Computed values

## ZrO2 [Pca21], Ir_Zr center
r2SCAN with HSE06 band edges results
E_ZPL (electron capture, initial charge 0): 2.85 eV
relaxation energy E_rel (electron capture, initial charge 0): 0.88 eV
average phonon energy for electron capture in charge state 0: 70 meV
S (Huang–Rhys, lower bound) for e⁻ capture at q = 0: 12.6
classical barrier for electron capture by multiphonon emission at a center of charge 0: 1.10 eV
full width at half maximum of the emission band at 300 K for electron capture at charge 0: 0.62 eV

## 3R-MoS2 [R3m], Co_Mo center
r2SCAN+rVV10 with HSE06 band edges results
remark: this method missed its lab check on levels
E_ZPL (electron capture, initial charge 0): 0.78 eV
relaxation energy E_rel (electron capture, initial charge 0): 0.15 eV
average phonon energy for electron capture in charge state 0: 28 meV
S (Huang–Rhys, lower bound) for e⁻ capture at q = 0: 5.4
classical barrier for electron capture by multiphonon emission at a center of charge 0: 0.66 eV
full width at half maximum of the emission band at 300 K for electron capture at charge 0: 0.22 eV

## 4H-SiC, Br_C center, 2b site, CN = 4 (Si), d_avg = 1.88 Å
hybrid DFT (HSE06) results
ZPL position for hole capture by a center of charge +2: 1.79 eV
structural relaxation energy after a defect of charge +2 captures a hole: 0.44 eV
mean phonon energy of the q → q + 1 hole-capture transition with q = +2: 73 meV
lower-bound Huang-Rhys factor for capture of a hole by the defect with charge +2: 6.1
classical barrier height Eb for nonradiative h⁺ capture at q = +2: 1.02 eV
peak emission energy Eem for hole capture at charge +2 (if radiative): 1.35 eV